DFT results

## clean anatase-TiO2(101) slab, surface Ti atom (bonded to 5 O, and to O of the adsorbate; 0.8 Å below the adsorbate-free surface's top heavy atom) beside intact adsorbed CoCp(CO)2, at a coverage of 0.86/nm²
r2SCAN ΔSCF on r2SCAN+rVV10 geometries results
remark: its lab check passed, but had no case like this; less sure, as electrons probably drifted into a level that the hole pulls down; less sure for a transition metal in a compound
Ti 2p3/2 BE shift from the substrate signal: -0.22 eV
final-state relaxation term in BE(Ti 2p3/2) − BE(substrate Ti 2p3/2): 0.05 eV